Calculated properties

r2SCAN+rVV10 on r2SCAN geometries predicts that cleavage through a sheet of interstitial H in the (10-10) plane of AlN [P63mc] (wurtzite structure, 3.24 H per nm² or 1 per 2 primitive cells of the plane, neutral cell, cut between atomic planes 1.79 Å apart, with Al and N outermost on both sides) (remark: not checked against measurements) has a rigid ΔW_sep per H atom (doped minus pure crystal) of -1.11 eV, a σ_max of the rigid traction–separation curve (estimated at the r²SCAN peak position) of 42.2 GPa and a peak traction change Δσ_max/σ_max,0 relative to the pure crystal (estimated at the r²SCAN peak opening) of -6.9 %. r2SCAN+rVV10 on rescaled PBEsol geometries predicts that (0001) cleavage with H occupying interstitial sites on the fracture plane in Co (cobalt) [No. 194] (38.25 H atoms/nm² (2 per primitive in-plane cell), charge-neutral supercell, cleaved between atomic layers 1.98 Å apart) (remark: not checked against measurements) has a rigid ΔW_sep per H atom (doped minus pure crystal) of -0.22 eV, a critical cleavage stress σ_c for rigid separation, estimated at the PBEsol peak-stress opening of 32.1 GPa and a relative change in peak traction with respect to the pure crystal, estimated at the PBEsol peak opening of -13.2 %. r2SCAN gives (110) cleavage with H occupying interstitial sites on the fracture plane in InP (indium phosphide) [No. 216] (H sheet density 8.11 nm⁻² (2 per primitive in-plane cell), no net charge, cleaved between atomic layers 2.09 Å apart, mixed In/P termination on each side) (remark: not checked against measurements; the guests' form in the crystal is probably only metastable) a rigid ΔW_sep per H atom (doped minus pure crystal) of -0.07 eV, an ideal cleavage strength (rigid separation) of 13.9 GPa and a relative change in cohesive strength (peak traction) vs. the pure crystal of -3.7 %. r2SCAN+rVV10 on r2SCAN geometries predicts that (111) cleavage with H occupying interstitial sites on the fracture plane in Rh (rhodium metal) [No. 225] (Γ_H = 4.0 nm⁻² (1 per 4 primitive 2D cells), cell charge q = 0, cleaved between atomic planes spaced by 2.19 Å) (remark: not checked against measurements) has a rigid ΔW_sep per H atom (doped minus pure crystal) of -0.74 eV, a σ_max of the rigid traction–separation curve (estimated at the r²SCAN peak position) of 34.2 GPa and a peak traction change Δσ_max/σ_max,0 relative to the pure crystal (estimated at the r²SCAN peak opening) of -7.8 %.